Crystal	Symmetry	Theory	Largest sphere-integrated spin magnetic moment [μ_B]
FeRh8Pt2	C2/m	DFT (r2SCAN)	3.38